- cubic Au₃In (Pm3̄m), neutral carbon at an interstitial site, gold-rich, 32 atoms/cell: PET-MAD-S 1.6 (machine-learned potential) defect formation energy 3.80 eV
- tetragonal LaYSbO₂ (I4mm), neutral antimony vacancy, 25-atom supercell, referenced to the pure elements: r2SCAN (remark: doubtful: the cell's symmetry or starting geometry may have kept it from a lower structure) defect formation energy 1.11 eV
- trigonal CsMnVCl₆ (P312), neutral hydrogen at an interstitial site, 27-atom supercell, referenced to the pure elements: r2SCAN (remark: doubtful: the reference from which the result counts may be unsound) defect formation energy 0.31 eV
- tetragonal GdNi₂O₄ (I4₁/a), neutral oxygen self-interstitial, 28-atom supercell, referenced to the pure elements: PBEsol defect formation energy 1.98 eV
- hexagonal Zr₃Co₂Ga₄ (P6̄), neutral cobalt-on-gallium antisite (9-fold site), 27-atom supercell, referenced to the pure elements: r2SCAN+rVV10 (remark: doubtful: it includes the strain energy of another functional's geometry) defect formation energy 1.33 eV
- rhombohedral LiSc₂NbO₆ (R3), neutral scandium vacancy (site 2 of 2), 40-atom supercell, referenced to the pure elements: r2SCAN defect formation energy 14.11 eV
- rhombohedral Pt₃Pd₅ (R3̄m), neutral platinum vacancy, platinum-rich, 32 atoms/cell: r2SCAN defect formation energy 1.42 eV
- tetragonal Zr₂RhPt₃Si₄ (P4̄m2), neutral silicon vacancy (site 3 of 3), 40-atom supercell, referenced to the pure elements: r2SCAN defect formation energy 3.48 eV
- rhombohedral Sc₈C₃NS₃ (R3̄m), neutral carbon-on-sulfur antisite, 30-atom supercell, referenced to the pure elements: HSE06 (remark: doubtful: it includes the strain energy of another functional's geometry) defect formation energy 4.06 eV
- cubic SrYPb₆ (Fm3̄m), neutral strontium-on-lead antisite, 32-atom supercell, referenced to the pure elements: LAK (remark: doubtful: it includes the strain energy of another functional's geometry) defect formation energy -0.25 eV
- TaMo2 (P4/mmm), neutral Mo vacancy (next to 10 Mo and 4 Ta), 24-atom cell, Ta-rich: HSE06 (remark: doubtful: it includes the strain energy of another functional's geometry) defect formation energy 3.86 eV
- monoclinic In₇GaP₆Sb₂ (Cm), neutral indium vacancy (site 2 of 5), 32-atom supercell, referenced to the pure elements: PET-MAD-S 1.6+D3(BJ) (machine-learned potential) defect formation energy 3.03 eV